DFT results

[DFT-PBEsol] Ni in P6₃/mmc: magnetic moment per atom = 0.62 μ_B/atom; vs experiment: Ni (fcc, Fm-3m): saturation moment per atom 0.62 μB
[DFT-r2SCAN] WC-type CV: magnetic moment per atom = 0.41 μ_B/atom
[PBE+D3(BJ)] SbVSe4 in P-6m2, +2% biaxial strain in the (0001) plane, other dimensions held: magnetic moment per atom = 0.16 μ_B/atom
[PBE+D3(BJ)] VSSe in P3m1, on the lattice of MoSSe: magnetic moment per atom = 0.28 μ_B/atom